Computed values

low-density non-crystalline InGaZnO4 (mass density 4.75 g/cm³), In atom (bonded to 6 O; 3.55 Å from the defect) at an O vacancy holding two H (charge 0; as two H on metals; the missing O was bonded to 1 In, 1 Ga and 1 Zn; nearest metals Ga at 2.0 Å, Zn at 2.2 Å, In at 2.2 Å, Ga at 3.0 Å and Zn at 3.7 Å) by HSE06 on r2SCAN geometries (remark: such values missed their lab check, which had only other elements; a learned potential made the glass) -> quadrupole coupling constant C_Q of ¹¹⁵In -197 MHz